Simulation summary

Compound, Space group, Method, Remark, Formation energy referenced to the C222 phases of HfZrSi2O8 and HfZrGe2O8 [meV/atom]
HfZrSiGeO8, No. 3, hybrid DFT (HSE06), doubtful: it includes the strain energy of another functional's geometry, 3.062